| crystal | symmetry | system | theory | remark | result |
|---|---|---|---|---|---|
| monoclinic YCaO₄ | Cm | P_O center (site 2 of 4), x_P = 6.25% | HSE12s | - | density of states N(E) averaged over approximately E_F ± 0.4 eV 0.214 states/eV per atom |
| AlBAs2 | P-4m2 | (100) surface, 12.8 Å film | DFT-LDA | - | computed VBM–CBM gap 0.0 eV |
| L12 Rh₃Ti | - | - | HSE | - | density of states N(E) averaged over approximately E_F ± 0.4 eV 0.538 states/eV per atom |
| orthorhombic SnCoY(100) surface | Pnma | 3.6 Å thin film | DFT-LDA | doubtful: it includes the strain energy of another functional's geometry | surface energy 1.4 J/m² |
| CsRbZn2P2 | P-3m1 | (11-20) surface, 10.2 Å film | GGA-PBEsol | - | surface energy 0.4 J/m² |
| trigonal Zn₂Ag₂CaBa | P3̄m1 | - | GGA-PBEsol | - | cell volume per atom 24 Å³/atom |
| tetragonal GaAgSr₂(110) surface | P4/mmm | 8.1 Å thin film | v2-sregTM | - | work function φ 3.0 eV |
| monoclinic USeO₅ | P2₁/m | P_O center (site 1 of 3), 1-in-20 replacement | HSE06+D3(BJ) | - | computed maximum gap around the Fermi energy 1.655 eV; computed occupied-unoccupied gap 1.655 eV; cell spin magnetic moment 1 Bohr magnetons; highest spin moment of any atom 0.345 Bohr magnetons |
| orthorhombic NpI₃ | Cmcm | - | r2SCAN+D3(BJ) | - | cell volume per atom 38 Å³/atom |
| stishovite (SiO₂) | - | P_Si center, 1-in-8 replacement | r²SCAN | - | lattice parameter along the a axis 4.213 Å; unit-cell parameter c 2.693 Å; doped-site bond distance d_avg, averaged over the 6 nearest neighbours 1.848 Å; change in cell volume per atom 2.271 % |
| trigonal Ga₂Zn₂CaBa | P3̄m1 | Cd_Ga center, 1-in-8 replacement | GGA-PBEsol | - | density of states N(E) averaged over approximately E_F ± 0.4 eV 0.547 states/eV per atom |
| tetragonal Pt₂CoFe₂Mn(110) surface | P4mm | 7.4 Å thin film | rMS-RPBEl | doubtful | work function φ 4.6 eV |